Simulation summary

| crystal | space group | case | theory | remark | result |
|---|---|---|---|---|---|
| A-type La2O3 | - | defect pair of a La-site vacancy and a Zr-for-La substitution, in its lowest form at each charge | HSE06 | the supercell may bias an open shell's anisotropy; not checked against measurements | lowest diagonal component of the elastic dipole tensor in its principal axes, for charge state -3 and a Fermi level at the valence band edge (positive if it swells the crystal) 1.9 eV; P2 (principal elastic dipole components ordered P1 ≤ P2 ≤ P3, positive = expansive), q = -3, EF = E_VBM 8.8 eV; maximum principal elastic dipole, charge -3, EF − E_VBM = 0 (positive for expansion) 9.8 eV |
| m-HfO2 | - | defect pair of a Sn-for-Hf substitution and a Mg-for-Hf substitution, in its lowest form at each charge | HSE06 | the pair may not be bound; not checked against measurements | lowest diagonal component of the elastic dipole tensor in its principal axes, for charge state -4 and a Fermi level at the valence band edge (positive if it swells the crystal) 14.2 eV; P2 (principal elastic dipole components ordered P1 ≤ P2 ≤ P3, positive = expansive), q = -4, EF = E_VBM 16.2 eV; maximum principal elastic dipole, charge -4, EF − E_VBM = 0 (positive for expansion) 37.5 eV |
| zinc-blende GaAs | F-43m | interstitial Mo, in the lowest form on its migration path | r²SCAN | this method missed its lab check | lowest diagonal component of the elastic dipole tensor in its principal axes, for charge state +2 and a Fermi level at the valence band edge (positive if it swells the crystal) 5.4 eV; P2 (principal elastic dipole components ordered P1 ≤ P2 ≤ P3, positive = expansive), q = +2, EF = E_VBM 6.6 eV; maximum principal elastic dipole, charge +2, EF − E_VBM = 0 (positive for expansion) 6.6 eV |
| wurtzite GaN | P63mc | F on N's site next to Sn on Ga's site, in its lowest form at each charge | HSE06 | not checked against measurements | lowest diagonal component of the elastic dipole tensor in its principal axes, for charge state +1 and a Fermi level at the valence band edge (positive if it swells the crystal) 11.5 eV; P2 (principal elastic dipole components ordered P1 ≤ P2 ≤ P3, positive = expansive), q = +1, EF = E_VBM 13.4 eV; maximum principal elastic dipole, charge +1, EF − E_VBM = 0 (positive for expansion) 16.7 eV |